Simulation summary

Within transition-state theory on optB88-vdW//r2SCAN+rVV10 (no better than guessing on published processes), the initial uptake of bis(2,4-dimethylpentadienyl)ruthenium with no inhibitor on bare W(110) versus amorphous SiO2 with 4.1 OH per nm² (precursor at 10 Pa) (remark: r2SCAN+rVV10 missed its lab check on sticking probabilities; first steps on ideal surfaces, not a film's selectivity; one patch of a glass that a learned potential made; the slab has a lower form; this approach missed its lab check on selectivity; uptake on SiO2 is rough; uptake on W(110) may be too high) is found to have a log10[uptake rate on W(110) / uptake rate on SiO2] at 250 °C of 4.6 and a log10[uptake rate on W(110) / uptake rate on SiO2] at 350 °C of 4.3.